formula, symmetry, functional, remark, excess enthalpy over a mechanical mixture of R-3m Sr3Zr2Nb2O12 and R-3m Ba3Zr2Nb2O12 [meV per atom]
Ba2SrZr2Nb2O12, "R-3m, No. 166", SevenNet-l3i5 (machine-learned potential), doubtful: the cell and its end members may not have kept one structure, -2.090
BaSr2Zr2Nb2O12, "R3m, No. 160", DFT (PBE), doubtful: it includes the strain energy of another functional's geometry, -1.343